First-principles data

Within DFT-r2SCAN, trigonal Rh6Co5Ge (P-3m1) is found to have an elastic shear modulus of 88 GPa and a Young's modulus (Y) of 231 GPa.
Within r²SCAN+rVV10, HgCdAs4O12 (C2/m) is found to have a mass density of 6.64 g/cm3, a decomposition energy (negative if stable) of 2 meV/atom and an E_coh of 4.00 eV per atom.
Within RPBE, tetragonal Be4Pd3Ni (P4/mmm) (compare: mixture) is found to have a V_RPBE of 10.98 Å^3/atom and a ΔE_f (RPBE) of -0.525 eV per atom.
Within DFT-r2SCAN, the (100) tetragonal PdTaCu2Te4 surface (P-42m) is found to have a work function Φ of 4.58 eV.
Within DFT-r2SCAN, tetragonal PtZr2La (P42/n) is found to have a mass density of 8.59 g/cm3, a decomposition energy (negative if stable) of 192 meV/atom, an E_coh of 5.74 eV per atom and a total density of states (TDOS) at E_F of 0.98 per eV per atom.
hexagonal CuNa5P2 (P63/mmc) was studied in DFT-r2SCAN, where its high-frequency dielectric constant ε_∞ (r2SCAN) equals 5.95.
Within r²SCAN+rVV10, HgCd3Te8 (R-3) is found to have a cell volume per atom of 30.9 Å^3/atom.
the (100) orthorhombic Ti2LaNaO6 surface (Cmcm) was studied in DFT-r2SCAN, where its surface formation energy equals 1.14 J/m^2.
monoclinic Nd3As3Se2 (C2/m) was studied in r²SCAN+rVV10, where its cell volume per atom equals 25.6 Å^3/atom.
Within DFT-r2SCAN, orthorhombic Sn2InCuCo2Ta2Hf (Imm2) is found to have a cell volume per atom of 18.0 Å^3/atom.
Within G₀W₀@r²SCAN, Zn(N3)2 (C2) is found to have a computed fundamental band gap from G₀W₀ of 6.51 eV.
Within r²SCAN+rVV10, without spin-orbit coupling, over all directions, rhombohedral Mg10ZnO11HF (R-3m) is found to have an electron effective mass of 0.60 m0.